Calculated properties

PBEsol run on NbWPtCu (Pmm2) finished: V/N = 15 Å^3/atom
MACE-MPA-0 (machine-learned potential) run on TaNiGa (Cmcm), -2% biaxial strain in the (010) plane finished: V/N = 14 Å^3/atom